Formula & Space group & Case & Theory & Remark & Intrinsic resistivity at 300 K [micro-ohm cm] \\
\hline
Y$_3$Ru$_2$Cd & P4/mmm & - & PBEsol & doubtful & 15.9 \\
Sc2ZnSb & Amm2 & on the lattice of Y2ZnSb & r²SCAN & - & 67.4 \\
In$_3$P$_2$As & P-3m1 & - & r²SCAN & - & 44.8 \\
LaZnInGa$_2$ & Imm2 & - & r²SCAN & - & 22.4 \\
TiSe & Pm-3m & - & r²SCAN & - & 35.7 \\
IrNi & R-3m & - & PBEsol & - & 10.2 \\
SrNiGe & P4/nmm & - & r²SCAN & - & 58.1 \\
Cu3Ir & I4/mmm & - & PBEsol & - & 17.7 \\
CaCuAgSi$_2$ & I-4m2 & - & r²SCAN & - & 8.7 \\
Sc$_2$ZnAl & Fm-3m & - & r²SCAN & - & 21.2 \\
Y$_3$Cu$_3$SiGe$_2$ & P-62m & - & PBEsol & doubtful & 52.7 \\
NbS & Cmcm & - & PBEsol & - & 34.2 \\
BaRu$_2$GeAs & I4mm & - & PBEsol & - & 21.9 \\
BaMg$_2$PtAu & I4mm & - & PBEsol & - & 12.7 \\
ScZrRuCu & P4mm & - & PBEsol & - & 26.8 \\
Cu$_2$GaZn$_3$ & P-4m2 & fixed Cu$_2$GaAl$_3$ cell & r²SCAN & - & 7.0 \\
RuCu & P4/nmm & - & r²SCAN & - & 9.5 \\
BaPdNiSi & R3m & fixed BaPdNiGa cell & PBEsol & - & 20.5 \\
WIr$_3$O$_8$ & R-3 & - & PBEsol & doubtful & 37.7 \\
HfNb$_2$WN$_4$ & Pmm2 & - & PBEsol & - & 32.7 \\
Sc$_4$InAl & P-6m2 & - & PBEsol & - & 76.5 \\
Ti3TaIn2 & P4/mmm & - & PBEsol & - & 34.2 \\
LaZn$_2$GaAl & Imm2 & - & PBEsol & - & 18.3 \\
Ta2HfC3 & Immm & on the lattice of Ta2TiC3 & PBEsol & - & 11.5 \\